Si(100)-(2×1) slab with one OH at the same end of every dimer in a row and one H at the opposite end, O atom (in a molecule with no bond to the surface; bonded to C; accepting 2 H bonds from O) of intact adsorbed benzaldehyde, coverage 0.85 per nm² by HSE06 ΔSCF on r2SCAN+rVV10 geometries (remark: its lab check passed, but had no case like this; the surface is metastable, as it has a lower form; at best metastable, as a reacted form is lower; less sure, as electrons probably drifted into a level that the hole pulls down) -> core-level O 1s binding energy (from the vacuum level of the adsorbate-free surface, calibrated to one measured line) 537.20 eV